First-principles data

Within r2SCAN ΔSCF, N incorporated on the P sublattice paired with P on the In site in zinc-blende InP (charge 0, atom: N with 3 In at 2.12 Å, part of the defect) (remark: such values missed their lab check; one k-point can split like atoms by about 0.3 eV) is found to have a core-level N 1s binding-energy shift (relative to N on P's site at charge 0) of -1.30 eV, an initial-state part of the N 1s shift (relative to N on P's site at charge 0) of -1.37 eV and a final-state (screening) part of the N 1s shift (relative to N on P's site at charge 0) of 0.07 eV.

An N atom (bonded to N and O) of intact adsorbed N2O on clean (10-10)-oriented AlN surface (coverage 1.08 per nm²) was studied in HSE06 ΔSCF on r2SCAN+rVV10 geometries (remark: not checked against measurements; less sure, as electrons probably drifted into a level that the hole pulls down), where its core-level N 1s binding-energy shift (relative to N bonded to N and O in gaseous N2O) equals -7.13 eV.

An N atom (bonded to 2 C and Hf; N-C 1.45 Å, N-Hf 2.08 Å) of intact adsorbed Hf(NEtMe)4 on amorphous InGaZnO4 surface with OH at an areal density of 6.9 nm⁻² (coverage 0.43 per nm²) was studied in PBEsol ΔSCF on r2SCAN+rVV10 geometries (remark: not checked against measurements; one small patch, and a learned potential made the glass; the surface is metastable, as it has a lower form; at best metastable, as a reacted form is lower), where its core-level N 1s binding-energy shift (relative to N bonded to 2 C and Hf in gaseous Hf(NEtMe)4) equals -0.57 eV.

An N atom (in C6H18N3Zr; bonded to 2 C and Zr) of the adsorbed product of the step Zr(NMe2)4 → Zr(NMe2)3* + NMe2* on clean wurtzite ZnO(10-10) (coverage 0.75 per nm²) was studied in PBEsol ΔSCF on r2SCAN+rVV10 geometries (remark: not checked against measurements; the product may have lower forms), where its core-level N 1s binding-energy shift (relative to N bonded to 2 C and Zr in gaseous Zr(NMe2)4) equals 0.36 eV.

An N atom (in C2H6N; bonded to 2 C, and to Si of the surface) of reacted Hf(NMe2)4 (split into C6H17HfN3 (on N and Si), H (on N) and C2H6N (on Si)) on bare (10-10)-oriented β-Si3N4 surface (coverage 0.76 per nm²) was studied in r2SCAN ΔSCF on r2SCAN+rVV10 geometries (remark: not checked against measurements; other products may be lower), where its core-level N 1s binding-energy shift (relative to N bonded to 2 C and Hf in gaseous Hf(NMe2)4) equals 1.70 eV, its initial-state part of the N 1s shift (relative to N bonded to 2 C and Hf in gaseous Hf(NMe2)4) equals 2.44 eV and its final-state (screening) part of the N 1s shift (relative to N bonded to 2 C and Hf in gaseous Hf(NMe2)4) equals -0.74 eV.

An N atom (in H3N2; bonded to 2 H and N; accepting an H bond from O, donating an H bond to O) of the adsorbed product of the step OH* + N2H4 → NHNH2* + H2O on rutile SnO2(110) bearing terminal and bridging OH at 4.7 and 4.7 nm⁻² respectively (coverage 0.78 per nm²) was studied in r2SCAN ΔSCF on r2SCAN+rVV10 geometries (remark: not checked against measurements; the product may have lower forms), where its core-level N 1s binding-energy shift (relative to N bonded to 2 H and N in gaseous N2H4) equals -0.26 eV, its initial-state part of the N 1s shift (relative to N bonded to 2 H and N in gaseous N2H4) equals 1.72 eV and its final-state (screening) part of the N 1s shift (relative to N bonded to 2 H and N in gaseous N2H4) equals -1.98 eV.

Within PBEsol ΔSCF on r2SCAN+rVV10 geometries, an N atom (bonded to 2 C and Zr, and to Ti of the surface; one of 3 alike) of intact adsorbed Zr(NMe2)4 on pristine C54 TiSi2(001) (coverage 0.64 per nm²) (remark: not checked against measurements; the thin slab distorts; the surface is metastable, as it has a lower form; a bond of the surface opens) is found to have a core-level N 1s binding-energy shift (relative to N bonded to 2 C and Zr in gaseous Zr(NMe2)4, after adding the adsorbate-free surface's work function) of -0.30 eV.

N incorporated on the O sublattice paired with an O vacancy defect in rhombohedral perovskite AlLaO3 (charge +3, atom: N with 1 O at 1.64 Å, 2 Al at 1.87 to 2.21 Å and 4 La at 2.61 to 3.00 Å, part of the defect) was studied in PBEsol ΔSCF on r2SCAN geometries (remark: such values missed their lab check), where its core-level N 1s binding-energy shift (relative to N on O's site at charge -1) equals 3.55 eV.

Within PBEsol ΔSCF on r2SCAN+rVV10 geometries, an N atom (in a molecule with no bond to the surface; bonded to 2 C and Ta; one of 4 alike) of intact adsorbed Ta(NMe2)5 on amorphous SiO2 surface with OH at an areal density of 4.1 nm⁻² (coverage 0.69 per nm²) (remark: not checked against measurements; one small patch, and a learned potential made the glass; the surface is metastable, as it has a lower form; at best metastable, as a reacted form is lower) is found to have a core-level N 1s binding-energy shift (relative to N bonded to 2 C and Ta in gaseous Ta(NMe2)5, a mean over 4 such atoms) of -0.06 eV.

An N atom (bonded to 2 Al at 1.89 to 2.15 Å and 2 Ga at 1.94 to 1.96 Å; 3.2 Å from the defect's centre; 0.8 Å into the Al0.25Ga0.75N from the interface at the N face (000-1) of Al0.25Ga0.75N) at an N dangling bond (backed by three Al) (charge 0; spin moment 1 μB; 1.3 Å into the Al0.25Ga0.75N from the interface at the N face (000-1) of Al0.25Ga0.75N) in a stack of Al2O3/Al0.25Ga0.75N(0001) was studied in HSE06 ΔSCF (remark: atoms' shifts narrowly missed their lab check; one small model of the interface; the glass has partly ordered; the mean of any spin-split line), where its core-level N 1s binding-energy shift (relative to the same atom without the defect) equals 0.02 eV.

An N atom (bonded to N and O) of intact adsorbed N2O on bare m-ZrO2(-111) surface (coverage 0.75 per nm²) was studied in HSE06 ΔSCF on r2SCAN+rVV10 geometries (remark: not checked against measurements; less sure, as electrons probably drifted into a level that the hole pulls down), where its core-level N 1s binding-energy shift (relative to N bonded to N and O in gaseous N2O) equals -1.23 eV.

Within r2SCAN ΔSCF on HSE06 geometries, an N atom (bonded to 1 Al at 1.79 Å and 3 Ga at 1.88 to 2.24 Å; 2.2 Å from the defect's centre; 1.5 Å into the Al0.25Ga0.75N from the interface at the metal face (0001) of Al0.25Ga0.75N) at a Ga dangling bond (backed by three N) (charge -1; 0.2 Å into the Al0.25Ga0.75N from the interface at the metal face (0001) of Al0.25Ga0.75N) in a stack of SiO2/Al0.25Ga0.75N structure with polar interfaces (remark: atoms' shifts narrowly missed their lab check; one small model of the interface) is found to have a core-level N 1s binding-energy shift (relative to the mean line inside the Al0.25Ga0.75N without the defect) of -1.41 eV.

An N atom (in H3N2; bonded to H and N, and to Ga of the surface; accepting an H bond from O) of the adsorbed product of the step OH* + N2H4 → NHNH2* + H2O on OH-terminated β-Ga2O3(010) with 5.8 terminal and 5.8 bridging hydroxyls per nm² (coverage 0.73 per nm²) was studied in r2SCAN ΔSCF on r2SCAN+rVV10 geometries (remark: not checked against measurements; the product may have lower forms), where its core-level N 1s binding-energy shift (relative to N bonded to 2 H and N in gaseous N2H4) equals -2.31 eV, its initial-state part of the N 1s shift (relative to N bonded to 2 H and N in gaseous N2H4) equals 0.09 eV and its final-state (screening) part of the N 1s shift (relative to N bonded to 2 H and N in gaseous N2H4) equals -2.40 eV.

An N atom (in C2H6N; bonded to 2 C, and to 2 Pt of the surface) of the adsorbed product of the step Hf(NMe2)4 → Hf(NMe2)3* + NMe2* on bare Pt(111) (coverage 0.94 per nm²) was studied in PBEsol ΔSCF on r2SCAN+rVV10 geometries (remark: not checked against measurements; the program warned about the relaxation's electronic state; the product may have lower forms), where its core-level N 1s binding-energy shift (relative to N bonded to 2 C and Hf in gaseous Hf(NMe2)4, after adding the adsorbate-free surface's work function) equals 1.53 eV.